Simulation summary

| Compound | Symmetry | System | Functional | Remark | Result | observed |
|---|---|---|---|---|---|---|
| gold iron oxide (AuFeO₂) | #166 | - | r2SCAN | - | E_form -1.04 eV atom⁻¹ | - |
| KZrSbO₅ | #15 | - | r2SCAN | - | average electron effective mass 0.52 m0 | - |
| magnesium zinc antimonide (MgZn₂Sb₂) | #164 | - | HSE06 | without LO-TO splitting | highest-frequency Γ mode without LO–TO splitting 203 cm⁻¹ | - |
| bromellite (BeO) | - | +1% [1-100] uniaxial strain | SG4 | - | theoretical smallest direct gap 7.353 eV | unstrained BeO (P63mc): band gap 10.6 eV |
| ordered Sn₀.₅Ge₀.₅Se₂ | #12 | (100)-plane biaxial strain: -1.5% | r2SCAN+D3(BJ) | without LO-TO splitting | highest-frequency Γ mode without LO–TO splitting 281 cm⁻¹ | - |
| cadmium tin arsenide (CdSnAs₂) | #115 | - | LDA | doubtful: it includes the strain energy of another functional's geometry | E_form -0.05 eV atom⁻¹ | CdSnAs2 (I-42d): formation enthalpy -60.7 kJ/mol, or -0.157 eV/atom |
| zirconium tin sulfide (Zr₂SnS₆) | #12 | - | LDA | doubtful: it includes the strain energy of another functional's geometry | E_form -1.24 eV atom⁻¹ | - |
| potassium strontium niobium oxide (KSr₂Nb₃O₁₀) | #123 | - | PBEsol | - | E_form -2.86 eV atom⁻¹ | - |
| Sr2PtCu3 | R-3m | on the lattice of Sr2PtPd3 | HSE06 | - | mean density of states in a window of roughly ±0.2 eV centred on EF 0.339 states/eV per atom | - |
| calcium zirconium titanium oxide (Ca₂ZrTiO₆) | #12 | - | LDA | - | theoretical smallest direct gap 2.753 eV | - |
| ordered HfSe₁.₅Te₀.₅ | #156 | -1.5% [1-100] uniaxial strain | HSE06+D3(BJ) | - | volume per atom 24.5 Å³/atom | - |
| titanium tin sulfide (TiSnS₄) | #82 | - | LDA | - | E_form -0.74 eV atom⁻¹ | - |
| potassium yttrium oxide (KYO₂) | #194 | - | LDA | - | softest optical mode frequency at q = 0 (negative if unstable) 56.85 cm⁻¹; ⟨ε∞⟩ 3.663; orientationally averaged refractive index in the long-wavelength limit 1.914; ne − no -0.144 | - |
| lithium copper aluminum telluride (LiCuAl₂Te₄) | #82 | - | DD-RSH-CAM | - | theoretical energy band gap 2.86 eV | - |
| lutetium indium selenide (LuInSe₂) | #8 | - | BEEF-vdW | - | E_form -1.27 eV atom⁻¹ | - |
| L12 FeCu₃ | - | - | HSE06 | not the ground state | magnetic moment 0.79 Bohr magnetons per atom | - |
| Si₅Sn | #119 | - | vdW-DF3-opt2 | - | G_VRH 50.47 GPa; aggregate Young's modulus Y (VRH) 124.5 GPa; elastic modulus C11 153.0 GPa; elastic modulus C12 28.41 GPa; elastic modulus C13 52.08 GPa | - |
| Na2BeGeSe3S | P1 | +1.5% biaxial strain in the (001) plane | r2SCAN | - | static dielectric constant κ 9.5 | - |
| strontium copper silver arsenide (Sr₃CuAg₂As₃) | #155 | P = 4 GPa | PET-OMat-S (machine-learned potential) | - | volume per atom 23.2 Å³/atom | - |
| YPb | Cmcm | - | optB88-vdW+SOC | - | mean density of states in a window of roughly ±0.2 eV centred on EF 0.619 states/eV per atom | - |
| PbCdSe2 | R-3m | +1% uniaxial strain along [0001] | r2SCAN | - | softest optical mode frequency at q = 0 (negative if unstable) 53.89 cm⁻¹ | - |
| MgSnNi2 | Fm-3m | - | r2SCAN | - | dimensionless electron–phonon coupling λel-ph 0.333; 300 K electron mean free path 13.27 nm | - |
| Au₂MgSiS₄ | #31 | - | PBEsol | - | volume per atom 20.8 Å³/atom | - |
| titanium tantalum molybdenum oxide (TiTaMo₂O₆) | #146 | - | PBEsol | - | volume per atom 10.6 Å³/atom | - |